Formula & Space group & Theory & Result \\
\hline
RbNTeO$_{3}$F$_{4}$ & P$\bar{1}$ & r2SCAN & electrons per atom (filled shells, Te 5p) 1.5; band centre from the valence band top (filled shells, Te 5p) -5.07 eV; electrons per atom (filled shells, O 2p) 4.5; band centre from the valence band top (filled shells, O 2p) -2.93 eV; electrons per atom (filled shells, F 2p) 5.6; band centre from the valence band top (filled shells, F 2p) -3.67 eV \\
Ba$_{2}$Cd(HPO$_{4}$)$_{2}$(H$_{2}$PO$_{4}$)$_{2}$ & P2$_{1}$/c & r2SCAN & electrons per atom (filled shells, Ba 5p) 6.0; band centre from the valence band top (filled shells, Ba 5p) -10.15 eV; electrons per atom (filled shells, Cd 4d) 10; band centre from the valence band top (filled shells, Cd 4d) -5.58 eV; electrons per atom (filled shells, H 1s) 0.4; band centre from the valence band top (filled shells, H 1s) -7.67 eV \\
alpha-BaV$_{2}$(P$_{2}$O$_{7}$)$_{2}$ & - & r2SCAN+U & electrons per atom (filled shells, O 2p) 5.0; band centre from the valence band top (filled shells, O 2p) -4.55 eV \\
NaLaMgPoO$_{6}$ & P2$_{1}$/m & r2SCAN & electrons per atom (filled shells, O 2p) 5.0; band centre from the valence band top (filled shells, O 2p) -1.72 eV \\
NiPd$_{2}$Te$_{4}$ & C2/m & r2SCAN & electrons per atom (filled shells, Ni 3d) 8.9; band centre from the Fermi level (filled shells, Ni 3d) -1.97 eV; electrons per atom (filled shells, Pd 4d) 9.2; band centre from the Fermi level (filled shells, Pd 4d) -3.56 eV; electrons per atom (filled shells, Te 5s) 1.9; band centre from the Fermi level (filled shells, Te 5s) -11.92 eV \\
Hf$_{2}$N & P$\bar{3}$m1 & r2SCAN & electrons per atom (filled shells, Hf 5d) 2.7; band centre from the Fermi level (filled shells, Hf 5d) -2.22 eV; electrons per atom (filled shells, N 2p) 4.1; band centre from the Fermi level (filled shells, N 2p) -5.26 eV \\
PdIr$_{5}$S$_{8}$ & F$\bar{4}$3m & r2SCAN & electrons per atom (filled shells, Pd 4d) 9.1; band centre from the Fermi level (filled shells, Pd 4d) -2.78 eV; electrons per atom (filled shells, Ir 5d) 7.6; band centre from the Fermi level (filled shells, Ir 5d) -3.18 eV; electrons per atom (filled shells, S 3p) 4.3; band centre from the Fermi level (filled shells, S 3p) -5.05 eV \\
La$_{2}$Co$_{3}$Si$_{5}$ & Ibam & r2SCAN & electrons per atom (filled shells, La 5d) 2.5; band centre from the Fermi level (filled shells, La 5d) -2.93 eV; electrons per atom (filled shells, La 4f) 0.2; band centre from the Fermi level (filled shells, La 4f) -1.85 eV; electrons per atom (filled shells, Co 3d) 8.0; band centre from the Fermi level (filled shells, Co 3d) -1.66 eV \\
ZnO & Pbca & r2SCAN & electrons per atom (filled shells, Zn 3d) 9.9; band centre from the valence band top (filled shells, Zn 3d) -4.65 eV; electrons per atom (filled shells, O 2p) 5.4; band centre from the valence band top (filled shells, O 2p) -3.11 eV \\
La$_{2}$Au$_{2}$Sn & Immm & r2SCAN & electrons per atom (filled shells, La 5d) 2.2; band centre from the Fermi level (filled shells, La 5d) -2.38 eV; electrons per atom (filled shells, La 4f) 0.2; band centre from the Fermi level (filled shells, La 4f) -2.06 eV; electrons per atom (filled shells, Au 5d) 9.6; band centre from the Fermi level (filled shells, Au 5d) -5.10 eV \\
C17H16AgClN2 & P-1 & r2SCAN+rVV10 & electrons per atom (filled shells, H 1s) 0.7; band centre from the valence band top (filled shells, H 1s) -5.84 eV; electrons per atom (filled shells, Cl 3p) 5.7; band centre from the valence band top (filled shells, Cl 3p) -1.74 eV \\
Ca$_{3}$Ga$_{4}$Ge$_{4}$ & C2/m & r2SCAN & electrons per atom (filled shells, Ga 4s) 1.2; band centre from the Fermi level (filled shells, Ga 4s) -6.48 eV; electrons per atom (filled shells, Ga 4p) 2.3; band centre from the Fermi level (filled shells, Ga 4p) -3.76 eV; electrons per atom (filled shells, Ge 4s) 1.4; band centre from the Fermi level (filled shells, Ge 4s) -8.96 eV \\
CsK2BiI6 & R3 & r2SCAN+rVV10 & electrons per atom (filled shells, Bi 6p) 2.2; electrons per atom (filled shells, I 5p) 5.5; band centre from the valence band top (filled shells, I 5p) -0.72 eV \\
La$_{8}$PdAu$_{2}$ & C2/m & r2SCAN & electrons per atom (filled shells, La 5d) 2.3; band centre from the Fermi level (filled shells, La 5d) -1.29 eV; electrons per atom (filled shells, La 4f) 0.1; band centre from the Fermi level (filled shells, La 4f) -1.23 eV; electrons per atom (filled shells, Pd 4d) 9.2; band centre from the Fermi level (filled shells, Pd 4d) -3.29 eV \\
Ba2Pt5Si & I4mm & r2SCAN & electrons per atom (filled shells, Ba 5p) 6.0; band centre from the Fermi level (filled shells, Ba 5p) -12.91 eV; electrons per atom (filled shells, Pt 5d) 9.2; band centre from the Fermi level (filled shells, Pt 5d) -2.65 eV; electrons per atom (filled shells, Si 3p) 2.9; band centre from the Fermi level (filled shells, Si 3p) -3.79 eV \\
AgNiCrF6 & P-31c & r2SCAN+U & electrons per atom (filled shells, Ag 4d) 10; band centre from the valence band top (filled shells, Ag 4d) -0.62 eV; electrons per atom (filled shells, Ni 3d) 8.1; band centre from the valence band top (filled shells, Ni 3d) -3.11 eV; electrons per atom (filled shells, Cr 3d) 3.9; band centre from the valence band top (filled shells, Cr 3d) -2.77 eV \\
Na4CP2O7·2H2O & P-4 & r2SCAN+rVV10 & electrons per atom (filled shells, H 1s) 0.4; band centre from the valence band top (filled shells, H 1s) -7.91 eV; electrons per atom (filled shells, C 2p) 2.6; band centre from the valence band top (filled shells, C 2p) -5.85 eV; electrons per atom (filled shells, P 3p) 1.4; band centre from the valence band top (filled shells, P 3p) -5.86 eV \\
Eu & Cmme & r2SCAN & electrons per atom (filled shells, Eu 5d) 1.3; band centre from the Fermi level (filled shells, Eu 5d) -0.99 eV; electrons per atom (filled shells, Eu 4f) 6.9; band centre from the Fermi level (filled shells, Eu 4f) -0.56 eV \\
Sr$_{8}$Cu$_{4}$Mn$_{6}$O$_{15}$S$_{4}$ & C2/m & r2SCAN & electrons per atom (filled shells, S 3p) 5.2; band centre from the Fermi level (filled shells, S 3p) -4.21 eV \\
Ta$_{4}$Nb$_{2}$In$_{3}$C$_{3}$ & C2/c & r2SCAN & electrons per atom (filled shells, Ta 5d) 3.9; band centre from the Fermi level (filled shells, Ta 5d) -3.48 eV; electrons per atom (filled shells, Nb 4d) 4.2; band centre from the Fermi level (filled shells, Nb 4d) -3.26 eV; electrons per atom (filled shells, In 5s) 1.1; band centre from the Fermi level (filled shells, In 5s) -6.31 eV \\
LiCr(PO$_{4}$)F & P$\bar{1}$ & r2SCAN+U & electrons per atom (filled shells, Cr 3d) 4.0; band centre from the valence band top (filled shells, Cr 3d) -2.67 eV; electrons per atom (filled shells, P 3p) 1.0; band centre from the valence band top (filled shells, P 3p) -5.95 eV; electrons per atom (filled shells, O 2p) 5.1; band centre from the valence band top (filled shells, O 2p) -3.69 eV \\
RbCd$_{4}$As$_{3}$ & R$\bar{3}$m & r2SCAN+rVV10 & electrons per atom (filled shells, As 4p) 4.6; band centre from the Fermi level (filled shells, As 4p) -2.41 eV \\
GdSbAt$_{6}$ & C2 & r2SCAN+rVV10 & electrons per atom (filled shells, Gd 5d) 1.8; band centre from the valence band top (filled shells, Gd 5d) -2.29 eV; electrons per atom (filled shells, Gd 4f) 7.1; band centre from the valence band top (filled shells, Gd 4f) -5.07 eV; electrons per atom (filled shells, Sb 5s) 2.0; band centre from the valence band top (filled shells, Sb 5s) -8.31 eV \\
CaYZnIn & P4mm & r2SCAN & electrons per atom (filled shells, In 5p) 2.7; band centre from the Fermi level (filled shells, In 5p) -1.75 eV \\
NiRuCuSi & F$\bar{4}$3m & r2SCAN & electrons per atom (filled shells, Ni 3d) 8.9; band centre from the Fermi level (filled shells, Ni 3d) -2.08 eV; electrons per atom (filled shells, Ru 4d) 7.7; band centre from the Fermi level (filled shells, Ru 4d) -2.83 eV; electrons per atom (filled shells, Cu 3d) 9.7; band centre from the Fermi level (filled shells, Cu 3d) -3.08 eV \\
K$_{2}$SnTe$_{2}$S & C2/m & r2SCAN+rVV10 & electrons per atom (filled shells, K 3p) 6.0; band centre from the valence band top (filled shells, K 3p) -13.88 eV; electrons per atom (filled shells, Sn 5s) 1.3; band centre from the valence band top (filled shells, Sn 5s) -8.08 eV; electrons per atom (filled shells, Sn 5p) 2.2; electrons per atom (filled shells, Te 5s) 1.8 \\
Y$_{2}$Ni$_{3}$P & Fmmm & r2SCAN & electrons per atom (filled shells, Y 4d) 2.1; band centre from the Fermi level (filled shells, Y 4d) -2.60 eV; electrons per atom (filled shells, Ni 3d) 8.9; band centre from the Fermi level (filled shells, Ni 3d) -1.98 eV; electrons per atom (filled shells, P 3p) 3.9; band centre from the Fermi level (filled shells, P 3p) -4.19 eV \\
NaCeSn$_{2}$Br$_{8}$ & P2/m & r2SCAN+U & electrons per atom (filled shells, Br 4p) 5.4; band centre from the valence band top (filled shells, Br 4p) -2.26 eV \\
Rb6U2Mo4O21 & P-1 & r2SCAN & electrons per atom (filled shells, Mo 4d) 3.4; band centre from the valence band top (filled shells, Mo 4d) -3.74 eV; electrons per atom (filled shells, O 2p) 4.7; band centre from the valence band top (filled shells, O 2p) -2.06 eV \\
Y2GaAl2 & C2/m & r2SCAN & electrons per atom (filled shells, Al 3p) 2.2; band centre from the Fermi level (filled shells, Al 3p) -2.48 eV \\
La$_{6}$InGa$_{2}$ & Immm & r2SCAN & electrons per atom (filled shells, In 5p) 2.3; band centre from the Fermi level (filled shells, In 5p) -1.24 eV; electrons per atom (filled shells, Ga 4s) 1.1; band centre from the Fermi level (filled shells, Ga 4s) -5.76 eV; electrons per atom (filled shells, Ga 4p) 2.1; band centre from the Fermi level (filled shells, Ga 4p) -1.26 eV \\
Tl3Sc3HfSe8 & R-3m & r2SCAN+rVV10 & electrons per atom (filled shells, Tl 6s) 1.9; band centre from the valence band top (filled shells, Tl 6s) -5.12 eV; electrons per atom (filled shells, Tl 6p) 0.9; electrons per atom (filled shells, Sc 3d) 1.6; electrons per atom (filled shells, Hf 5d) 2.6; electrons per atom (filled shells, Se 4p) 4.7 \\